Calculations on Al2InPAs2 (space group P3m1) (uniaxial [1-100] strain of -2.25%) with DFT-PBEsol yield a lowest q = 0 optical phonon frequency ν_opt (minus sign if imaginary) of 46.18 cm⁻¹, a mean κ_lat (T = 300 K) of 16.39 W/(m K), a κL perpendicular to c at 300 K of 19.52 W/(m K), a c-axis phonon thermal conductivity κph at T = 300 K of 10.13 W/(m K) and an isotopically pure lattice thermal conductivity κ_pure at 300 K, averaged over x, y and z of 16.40 W/(m K).